Calculated properties

crystal  space group  method  density of states at the Fermi energy [per eV per atom]
SrTiRhP$_2$  #119  r²SCAN  0.40